Calculated properties

Calculations on ZB Al₀.₈₃Sc₀.₁₇N containing 8.33% yttrium (cation basis) (stress-free, Al₃₆Sc₈Y₄N₄₈ SQS supercell, one configuration) with r2SCAN+rVV10 (remark: not checked against measurements) yield a ΔE relative to wurtzite of 90.0 meV per formula unit.
Calculations on zinc blende Ga0.75Sc0.25N with O on 6.25% of the anion sites and compensating vacancies on 2.08% of the cation sites (stress-free, one quasi-random Ga35Sc12N45O3 cell) with DFT-LDA (remark: not checked against measurements) yield a ΔE relative to wurtzite of 45.7 meV per formula unit.
With DFT-LDA, we obtain for B3-type AlN with cation-site occupancies of 4.17% Mg and 4.17% Sn (stress-free, Al₄₄Mg₂Sn₂N₄₈ SQS supercell, one configuration) (remark: not checked against measurements) a ΔE relative to wurtzite of 52.6 meV per formula unit.
Calculations on ZB Al₀.₆₇Sc₀.₃₃N containing 25% gallium (cation basis) (stress-free, Al₂₀Sc₁₆Ga₁₂N₄₈ SQS supercell, one configuration) with GGA-PBEsol (remark: not checked against measurements) yield a ΔE relative to wurtzite of 79.8 meV per formula unit.
With GGA-PBEsol, we obtain for ZB Ga₀.₇₅Sc₀.₂₅N containing 4.17% yttrium (cation basis) (stress-free, Ga₃₄Sc₁₂Y₂N₄₈ SQS supercell, one configuration) (remark: not checked against measurements) a ΔE relative to wurtzite of 58.4 meV per formula unit.
With DFT-LDA, we obtain for In-doped layered hexagonal Ga₀.₇₅Sc₀.₂₅N (2.08% of cation sites, layers held flat) (stress-free, Ga₃₅Sc₁₂InN₄₈ SQS supercell, one configuration) (remark: not checked against measurements) a ΔE relative to wurtzite of 252.2 meV per formula unit.
Calculations on nitrogen-deficient layered hexagonal AlN (no buckling allowed) with Be at a cation fraction of 12.5% compensated by vacancies at 4.17% of the nitrogen positions (stress-free, Al₄₂Be₆N₄₆ SQS supercell, one configuration) with r2SCAN+rVV10 (remark: not checked against measurements) yield a ΔE relative to wurtzite of 203.8 meV per formula unit.
Calculations on B3-type AlN with cation-site occupancies of 25% Mg and 25% Zr (stress-free, Al₂₄Mg₁₂Zr₁₂N₄₈ SQS supercell, one configuration) with r2SCAN+rVV10 (remark: not checked against measurements) yield a ΔE relative to wurtzite of 101.6 meV per formula unit.
Calculations on ZB GaN containing 33.3% scandium (cation basis) (stress-free, Ga₃₂Sc₁₆N₄₈ SQS supercell, one configuration) with GGA-PBEsol (remark: not checked against measurements) yield a ΔE relative to wurtzite of 33.7 meV per formula unit.
With HSE06 on r2SCAN+rVV10 geometries, we obtain for B-doped layered hexagonal AlN (4.17% of cation sites, layers held flat) (stress-free, Al₄₆B₂N₄₈ SQS supercell, one configuration) (remark: not checked against measurements) a ΔE relative to wurtzite of 255.1 meV per formula unit.
Calculations on Zn/Hf co-substituted AlN in the layered hexagonal phase, kept flat, with cation-site fractions of 4.17% and 4.17%, respectively (stress-free, Al₄₄Zn₂Hf₂N₄₈ SQS supercell, one configuration) with GGA-PBEsol (remark: not checked against measurements) yield a ΔE relative to wurtzite of 170.5 meV per formula unit.
Calculations on nitrogen-deficient layered hexagonal AlN (no buckling allowed) with Zn at a cation fraction of 6.25% compensated by vacancies at 2.08% of the nitrogen positions (stress-free, Al₄₅Zn₃N₄₇ SQS supercell, one configuration) with r2SCAN meta-GGA (remark: not checked against measurements) yield a ΔE relative to wurtzite of 197.1 meV per formula unit.